Computed values

Calculations on antifluorite lithium oxide (-4.5% biaxial strain parallel to (110)) with DD-r2SCANH yield a calculated band gap of 8.59 eV. As measured, unstrained Li2O (Fm-3m) has a band gap of 8.0 eV (single crystal). With evGW0@PBEsol, we obtain for Cs₂SrZn₂SeS₃ [Cm] a calculated band gap of 3.67 eV. Calculations on Ta₃W₂V [P4/mmm] with HSE yield a calculated band gap of 0.00 eV. Calculations on RaMgPH [P3m1] (-1% biaxial strain parallel to (0001)) with HSEsol yield a calculated band gap of 2.63 eV. With r2SCAN+rVV10, we obtain for CuAuCdGeTe₄ [I4̄] a calculated band gap of 0.00 eV. With HSE, we obtain for tungsten digermanide [I4/mmm] (+1.5% [100] uniaxial strain, lateral dimensions fixed) a calculated band gap of 0.00 eV. With HSE, we obtain for ordered Mo₀.₅W₀.₅C [P6₃/mmc] a calculated band gap of 0.00 eV. Experiment gives Mo0.5W0.5C (hexagonal, P-6m2) a band gap of 0 eV (a metal, no gap). With B3LYP, we obtain for Cs₂Pb₂BrCl₅ [Cm] a calculated band gap of 4.51 eV. Calculations on zirconium ditelluride [R3̄m] (+0.5% biaxial strain parallel to (0001)) with HSE06+D3(BJ) yield a calculated band gap of 0.00 eV. With TM, we obtain for A15 Nb₃Pt a calculated band gap of 0.00 eV. When it is measured, the band gap is 0 eV (A15, a metal, no gap). With HSE, we obtain for Y₄Al₃N₇ [R3m] a calculated band gap of 1.19 eV. Calculations on ScZr₃Al₂ [P4̄m2] (lattice parameters set to ScZr₃Sn₂ values) with GGA-PBEsol yield a calculated band gap of 0.00 eV. Calculations on molybdenum disilicide [P4/mmm] with DFT-LDA yield a calculated band gap of 0.00 eV. Calculations on Ba₃SrPd₄Ag₂ [C2] with r²SCAN yield a calculated band gap of 0.00 eV. Calculations on half-Heusler NbIrGe [F4̄3m] with GW (G0W0@HSE06) yield a calculated band gap of 1.04 eV. With DFT-LDA, we obtain for LiZrRhSn [F4̄3m] (-0.75% biaxial strain parallel to (001)) a calculated band gap of 1.40 eV. With HSE, we obtain for MoAu₃ [R3̄m] (lattice parameters set to MoPd₃ values) a calculated band gap of 0.00 eV. With HISS, we obtain for CdHgZn₂Se₄ [R3m] a calculated band gap of 1.36 eV. With DFT-LDA, we obtain for ordered Mg₀.₅Cd₀.₅O [I4̄2d] (under 12 GPa pressure) a calculated band gap of 1.42 eV. With HSE, we obtain for Sr2SnSe3 [P-3m1] a calculated band gap of 1.93 eV. Calculations on TiGaSi [Cmcm] with HISS yield a calculated band gap of 0.00 eV. With LAK, we obtain for ZrAuAl [P6₃/mmc] (-3% uniaxial deformation along [112̄0]) a calculated band gap of 0.00 eV. With WC, we obtain for CrCo₃ [Pm3̄m] (lattice parameters set to CrPd₃ values) a calculated band gap of 0.00 eV. Calculations on Ga₃Al₂P₂Sb₃ [R3m] with DD-RSH-CAM yield a calculated band gap of 0.71 eV.